First-principles data

[DFT (r2SCAN)] ErZrMn4Si4 (No. 123): formation enthalpy = -0.62 eV atom⁻¹
[hybrid DFT (HSE06)] scandium phosphate (ScPO4) (No. 20): calculated minimum direct band gap = 6.72 eV
[HSEsol] Ba4SbCl5 (No. 71): net magnetization = 0.00 μB per atom
[hybrid DFT (HSE06)] Tl2MnSnTe4 (No. 121): calculated minimum direct band gap = 0.94 eV
[r2SCAN+rVV10] PbTe3 (P21/m): mean atomic volume = 35.7 Å3/atom
[Boltzmann equation in PBEsol] ordered Hg0.5Zn0.5Se0.5S0.5 (No. 160), temperature: 300: average phonon thermal conductivity at room temperature from Boltzmann transport with the PBEsol functional = 2.84 W/(m·K), smallest eigenvalue of κ_lat (PBEsol, phonon BTE, T = 300 K) = 1.96 W/(m·K), ratio of κ_ph in the most conductive direction to that in the least conductive (300 K, Boltzmann equation, PBEsol) = 1.67, PBEsol-BTE average phonon linewidth normalized by frequency at room temperature = 3.71 %, interband tunnelling share of κ_lat at room temperature (Boltzmann equation, PBEsol functional) = 2.74 %
[r2SCAN+rVV10] BeCdGe2As4(211) slab (No. 82): surface energy γ = 0.81 J m⁻²
[Boltzmann equation in r2SCAN] AgZnInTe3 (No. 8): fraction of the phonon thermal conductivity carried by interband tunneling at room temperature (r2SCAN BTE) = 2.40 %, ratio of maximum to minimum directional lattice thermal conductivity at room temperature from the Boltzmann transport equation with the r2SCAN functional = 1.24, lattice thermal conductivity along the least conductive direction at room temperature (BTE, r2SCAN) = 2.31 W/(m·K), mean fractional phonon linewidth at room temperature from r²SCAN Boltzmann transport calculations = 2.65 %, orientation-averaged phonon thermal conductivity at room temperature from r²SCAN Boltzmann transport calculations = 2.57 W/(m·K)
[DFT (r2SCAN)] ErCdGa (No. 189): formation enthalpy = -0.59 eV atom⁻¹
[DFT (r2SCAN)] Ti4CN3 (No. 65): net magnetization = 0.00 μB per atom
[hybrid DFT (HSE06)] BaZn2O3 (Cmc21): calculated minimum direct band gap = 3.53 eV, calculated energy gap including spin-orbit interaction = 3.53 eV
[DFT (r2SCAN)] Co2Si-type distrontium germanide: calculated density = 4.08 g/cm3, energy relative to competing phases = -59 meV per atom, E_coh per atom = 3.14 eV atom⁻¹